Calculated properties

LaGeO₂(PO₄) in Pc by r2SCAN+rVV10 → density 5.43 g/cm³, energy above the lowest-energy combination of other phases 104 meV atom⁻¹, atomization energy per atom 5.98 eV atom⁻¹
AuCrSnTe₅ in P2/m by r2SCAN+rVV10 → density 7.31 g/cm³, energy above the lowest-energy combination of other phases 14 meV atom⁻¹, atomization energy per atom 3.19 eV atom⁻¹, D(EF) 0.26 per eV per atom